Calculated properties

## (112̄0)-oriented trigonal Ga₃NAs₂ surface (#156), 5.6 Å thick film
DFT (PBE) results
ionization potential: 4.94 eV

## (110)-oriented tetragonal ordered Sc₀.₈Al₀.₂N surface (#87), 9.8 Å thick film
DFT (PBEsol) results
surface energy: 2.17 J/m2

## monoclinic ordered Nb₀.₅Ta₀.₅O₂ (#8), two-dimensional crystal, N = 2 layers
PBE+D3(BJ) results
calculated band gap: 0.00 eV

## (112̄0)-oriented rhombohedral WSiC₂ surface (#160), 6.2 Å thick film
DFT (PBEsol) results
electron affinity: 4.53 eV

## (010)-oriented orthorhombic ordered W₀.₆Mo₀.₄Si₂ surface (#69), 7.8 Å thick film
r2SCAN meta-GGA results
calculated band gap: 0.00 eV

## θ-TaN (P-6m2), (11-20) surface, 13.2 Å film
r²SCAN+rVV10 results
density of states within about 0.2 eV of the Fermi level: 0.356 states/eV per atom

## rhombohedral Ge₂WCrTe₆ (#146), two-dimensional crystal, N = 2 layers
PBE+D3(BJ) results
remark: doubtful
density of states within about 0.2 eV of the Fermi level: 0.363 states/eV per atom
spin polarisation near the Fermi level: 40.40 %

## monoclinic ordered W₀.₇₅Mo₀.₂₅STe₀.₅Se₀.₅ (#6)
MACE-MPA-0+D3(BJ) (machine-learned potential) results
bulk modulus: 58 GPa